| Formula | Space group | Method | Reflectivity (450 nm) [%] | Reflectivity (550 nm) [%] | Reflectivity (633 nm) [%] | Reflectivity (650 nm) [%] |
|---|---|---|---|---|---|---|
| Zr6NiPb2 | P-62m, No. 189 | r2SCAN meta-GGA | 44 | 49 | 49 | 50 |
| Sc8AsP3Te4 | R-3m, No. 166 | r2SCAN meta-GGA | 32 | 33 | 35 | 35 |